gaseous Sn(vinyl)⁻, triplet, anion of: vinyltin; PBE0-D3(BJ)//ωB97X-D3(BJ) (remark: the singlet is spin-contaminated, so the true gap is probably about twice this); electronic energy of the singlet state with respect to the triplet state: 0.21 eV
gaseous ReF3, name: rhenium trifluoride; ωB97M-V//ωB97X-D3(BJ) (remark: the singlet is spin-contaminated, so the true gap is probably about twice this); electronic energy of the singlet state with respect to the triplet state: 0.40 eV
gaseous IrCp(OH2), name: aqua(cyclopentadienyl)iridium; PBE0-D3(BJ)//ωB97X-D3(BJ) (remark: a ground state's spin is unsure); electronic energy of the singlet state with respect to the triplet state: 0.21 eV
gaseous ZrCl2, name: zirconium dichloride; PBE0-D3(BJ)//ωB97X-D3(BJ) (remark: the singlet is spin-contaminated, so the true gap is probably about twice this); electronic energy of the singlet state with respect to the triplet state: 0.17 eV
gaseous TiEtCl, name: chloro(ethyl)titanium; r2SCAN-D4//ωB97X-D3(BJ) (remark: the singlet is spin-contaminated, so the true gap is probably about twice this); electronic energy of the singlet state with respect to the triplet state: 0.39 eV
gaseous MoHF4⁻, triplet, anion of: tetrafluorohydridomolybdenum; r2SCAN-D4//ωB97X-D3(BJ) (remark: the singlet is spin-contaminated, so the true gap is probably about twice this); electronic energy of the singlet state with respect to the triplet state: 0.43 eV
gaseous IrF6⁻, triplet, anion of: iridium hexafluoride; r2SCAN-D4//ωB97X-D3(BJ) (remark: the singlet is spin-contaminated, so the true gap is probably about twice this); electronic energy of the singlet state with respect to the triplet state: 0.25 eV
gaseous NiCl2(PH3), name: dichloro(phosphine)nickel; B2GP-PLYP-D3(BJ)//ωB97X-D3(BJ) (remark: the singlet is spin-contaminated, so the true gap may differ much); electronic energy of the singlet state with respect to the triplet state: 0.41 eV
gaseous TiCl(NMe2)2⁻, triplet, anion of: chlorobis(dimethylamido)titanium; r2SCAN-D4//ωB97X-D3(BJ) (remark: the singlet is spin-contaminated, so the true gap may differ much; a ground state's spin is unsure); electronic energy of the singlet state with respect to the triplet state: 0.17 eV
gaseous MoBr(CO)2⁺, triplet, cation of: bromodicarbonylmolybdenum; PBE0-D3(BJ)//ωB97X-D3(BJ) (remark: the singlet is spin-contaminated, so the true gap is probably about twice this; a ground state's spin is unsure); electronic energy of the singlet state with respect to the triplet state: 0.26 eV
gaseous Sb(SiH3), name: (silyl)antimony; B2GP-PLYP-D3(BJ)//ωB97X-D3(BJ) (remark: the singlet is spin-contaminated, so the true gap is probably about twice this); electronic energy of the singlet state with respect to the triplet state: 0.30 eV
gaseous Ni(allyl)⁻, triplet, anion of: (allyl)nickel; PBE0-D3(BJ)//ωB97X-D3(BJ) (remark: the singlet is spin-contaminated, so the true gap is probably about twice this); electronic energy of the singlet state with respect to the triplet state: 0.17 eV
gaseous TiCl2(NH3), name: amminedichlorotitanium; B2GP-PLYP-D3(BJ)//ωB97X-D3(BJ) (remark: the singlet is spin-contaminated, so the true gap is probably about twice this); electronic energy of the singlet state with respect to the triplet state: 0.36 eV
gaseous SeS, name: selenium monosulfide; PBE0-D3(BJ)//ωB97X-D3(BJ) (remark: the singlet is spin-contaminated, so the true gap is probably about twice this); electronic energy of the singlet state with respect to the triplet state: 0.23 eV
gaseous TaBr2⁻, triplet, anion of: tantalum dibromide; r2SCAN-D4//ωB97X-D3(BJ) (remark: the singlet is spin-contaminated, so the true gap is probably about twice this; a ground state's spin is unsure); electronic energy of the singlet state with respect to the triplet state: -0.07 eV
gaseous MoCl4(NCMe), name: (acetonitrile)tetrachloromolybdenum; PBE0-D3(BJ)//ωB97X-D3(BJ) (remark: the singlet is spin-contaminated, so the true gap is probably about twice this); electronic energy of the singlet state with respect to the triplet state: 0.34 eV
gaseous PtOCl2, name: dichlorooxoplatinum; r2SCAN-D4//ωB97X-D3(BJ) (remark: the singlet is spin-contaminated, so the true gap may differ much; a ground state's spin is unsure); electronic energy of the singlet state with respect to the triplet state: 0.09 eV
gaseous Se(CF3)⁺, triplet, cation of: (trifluoromethyl)selenium; ωB97M-V//ωB97X-D3(BJ) (remark: the singlet is spin-contaminated, so the true gap is probably about twice this); electronic energy of the singlet state with respect to the triplet state: 0.42 eV
gaseous ZrCpH, name: (cyclopentadienyl)hydridozirconium; r2SCAN-D4//ωB97X-D3(BJ) (remark: the singlet is spin-contaminated, so the true gap is probably about twice this); electronic energy of the singlet state with respect to the triplet state: 0.15 eV
gaseous Sn(NMe2)⁻, triplet, anion of: (dimethylamido)tin; B2GP-PLYP-D3(BJ)//ωB97X-D3(BJ) (remark: the singlet is spin-contaminated, so the true gap is probably about twice this); electronic energy of the singlet state with respect to the triplet state: 0.18 eV
gaseous RhClBr⁻, triplet, anion of: bromochlororhodium; ωB97M-V//ωB97X-D3(BJ) (remark: the singlet is spin-contaminated, so the true gap is probably about twice this); electronic energy of the singlet state with respect to the triplet state: 0.41 eV
gaseous CoI(CO)3, name: tricarbonyliodocobalt; B2GP-PLYP-D3(BJ)//ωB97X-D3(BJ) (remark: a ground state's spin is unsure); electronic energy of the singlet state with respect to the triplet state: -0.24 eV
gaseous ReO2H, name: hydridodioxorhenium; r2SCAN-D4//ωB97X-D3(BJ) (remark: the singlet is spin-contaminated, so the true gap may differ much; a ground state's spin is unsure); electronic energy of the singlet state with respect to the triplet state: 0.08 eV
gaseous Zr(MeCp)(OMe), name: methoxo(methylcyclopentadienyl)zirconium; r2SCAN-D4//ωB97X-D3(BJ) (remark: the singlet is spin-contaminated, so the true gap is probably about twice this); electronic energy of the singlet state with respect to the triplet state: 0.15 eV